Computed values

hydrogen-terminated Ge(001)-2×1 surface, reaction SiCl2(g) + H* → SiHCl2* (insertion in a surface bond) at a surface Ge atom, 2.56 nm² slab cell
functional: r²SCAN+rVV10
bond distance of the new Si-Ge bond in the product state: 2.38 Å
bond distance of the new Si-H bond in the product state: 1.48 Å

hydrogen-terminated Si(001)-2×1 surface, reaction Si3H8(g) + H* → Si2H5* + SiH4(g) (exchange with a surface group; the molecule's Si atom gives one of its own H atoms to the leaving group, and takes the surface's) at a surface Ge atom next to Ge, 2.36 nm² slab cell
functional: r²SCAN+rVV10
bond distance of the new Si-Ge bond in the product state: 2.39 Å
bond distance of the new Si-H bond in the product state: 1.49 Å